DFT results

Formula	Space group	System	Functional	Result
ZrMo2O8	No. 31	biaxially strained by -1.6% in the (001) plane	DFT (r2SCAN)	relative permittivity εr (electronic contribution, averaged over directions) 3.504; n∞ (orientational average) 1.872
ordered MgSe0.75Te0.25	No. 8	-0.5% axial strain in the [010] direction	r2SCANh+SOC	theoretical band gap 3.01 eV